crystal & symmetry & system & functional & result \\
\hline
CsRb$_2$Na$_3$P$_2$ & P3m1 & gap: HSE06, wavelength: 589, thickness: 500 & r2SCAN with independent particles and HSE06's gap & polarization anisotropy of the absorption onset 0.58 eV; absorption coefficient at 589 nm 20.69 per μm; maximum theoretical power conversion efficiency (PCE) of a solar absorber layer 500 nm thick 11.8 %; IPA optical dielectric constant 6.73 \\
RhIrB & Pnma & - & DFT-r2SCAN & ΔE$_f$ -0.18 eV per atom \\
NaMnGeO$_4$ & Pnma & - & r2SCAN+U+rVV10 & ΔE$_f$ -1.98 eV per atom \\
KPaF6 & Fm-3m & - & DFT-r2SCAN & mass per unit volume 2.98 g/cm³; cohesive energy 5.40 eV per atom \\